Computed values

trigonal K₂Ca₂Si₂O₇ (space group P3̄1m) by HSE06 hybrid DFT -> computed least direct gap 6.81 eV
orthorhombic Ag₂S₃ (space group Fdd2) by r2SCAN meta-GGA -> volume 23.6 Å³ per atom
triclinic Mn₂FeWO₆ (space group P1), Vac_O (q = 0) center by r2SCAN+U -> change of the net moment by a vacancy 0.00 μB
monoclinic K₃Ag₂ (space group C2/c) by r2SCAN meta-GGA -> energy of formation 0.07 eV per atom
trigonal CdZn₃O₄ (space group P3m1) by HSE06 with spin-orbit coupling where it matters, at 300 K -> density-of-states mass of the electrons in HSE06 0.24 mₑ
Bi3InO6 (space group Cmc21) by r2SCAN+rVV10 -> volume 15.7 Å³ per atom
hexagonal HfRhGa (space group P6̄2m) by r2SCAN meta-GGA -> volume 16.5 Å³ per atom
trigonal Mn₂TiSe₆ (space group P3̄m1) by HSE06 hybrid DFT -> computed band gap 0.00 eV
orthorhombic Na₂Te₂O₇ (space group Imma) by r2SCAN meta-GGA -> electronic permittivity by r2SCAN 3.51
monoclinic ScHf₅N₅ (space group C2/m), dilute Cu impurity by r2SCAN meta-GGA -> heat of solution of Cu 2.49 eV, heat of solution of Cu at saturation 2.70 eV, change of volume by one atom of Cu -2.1 Å³, excess of the heat at saturation over that from the element 0.21 eV
monoclinic Rb₂ZrTe₃ (space group P2₁/c) by r2SCAN+rVV10 -> energy of formation -1.22 eV per atom
rhombohedral Y₃SCl₃ (space group R3̄), (0001) face by r2SCAN+rVV10 -> work function 3.69 eV
rhombohedral InAsTe₃ (space group R3m) by r2SCAN+rVV10 -> energy of formation -0.18 eV per atom
monoclinic Hg₂Si₂Sb₃P (space group C2) by r2SCAN+rVV10 -> density 6.48 g/cm³, energy above competing phases 134 meV/atom, cohesive energy 2.79 eV/atom
tetragonal CaMnGe (space group P4/nmm) by r2SCAN meta-GGA -> energy of formation -0.62 eV per atom
KCuHfTe3 (space group P21/m) by r2SCAN+rVV10 -> shear modulus 16 GPa, Young's modulus 41 GPa